| formula | space group | system | method | net magnetic moment μ [μ_B/atom] |
|---|---|---|---|---|
| tetragonal Hf-Mn-Ga compound Hf5Mn4Ga (110) surface | No. 123 | 6.7 Å slab | HSE06 | 1.00 |